DFT results

- AuPdSn₂(101̄0) surface in P3̄m1, #164, 10.8 Å thick: PBEsol calculated energy band gap 0.0 eV
- C₂TiW in R3̄m, #166: r2SCAN density of states N(E) averaged over approximately E_F ± 0.4 eV 0.316 states/eV per atom
- HfVS4 in P2/c, sheet, 1 layer: r2SCAN+rVV10 density of states N(E) averaged over approximately E_F ± 0.2 eV 0.326 states/eV per atom, spin polarisation of the electronic states near the Fermi level 95.52 %, highest spin magnetic moment among all atomic sites 1.197 μ_B
- Ga4Al2Sb3As3 in Cm, (010) surface, 18.8 Å film: PBEsol electron affinity (EA) 4.4 eV
- NbS₂Se₂Tl₃ in Fmm2, #42, selenium-site phosphorus, with 12.5% phosphorus and -2.4% equibiaxial strain parallel to (001) in the ordered crystal's frame: LDA calculated largest gap near E_F 1.108 eV, calculated electronic gap between occupied and empty levels 0.000 eV
- CHf₄N₃ in Pm3̄m, #221: PBE V/N 12 Å^3/atom
- GaSb-I(110) surface, 11.0 Å thick: PBE IP 4.5 eV [expt.: ionisation energy 4.79 eV (single crystal, (110) face, 1x1 surface)]
- Zn2SiO4 in I-42d, neutral Si vacancy, 28-atom cell: PBE mean radial displacement of the defect's first coordination shell (positive outward) 0.205 Å, greatest distance moved by any host atom 0.382 Å